Calculated properties

## Si (silicon), substitutional cadmium dopant, in its lowest form at each charge
DD-r²SCAN results
elastic dipole P at charge -2, Fermi level at the valence band maximum, with P_ij = P δ_ij (positive for expansion of the host): 5.8 eV